Computed values

| Formula | Space group | Functional | net magnetization [μ_B/atom] |
|---|---|---|---|
| Th2ScPN2S | R3m | r²SCAN | 0.0 |
| SnAu2Cs2 | I-42d | r²SCAN | 0.0 |
| Nb4Fe2O13 | C2/m | r2SCAN+U+rVV10 | 0.0 |
| Sn3SiO5 | P-6 | r2SCAN+rVV10 | 0.0 |
| WCu3Se5 | P3 | r2SCAN+rVV10 | 0.0 |
| GeV2S5 | P-4m2 | r2SCAN+rVV10 | 0.0 |
| W2TaGe | P4/nmm | r²SCAN | 0.0 |
| lithium aluminum telluride | Pna2_1 | HSE06 | 0.0 |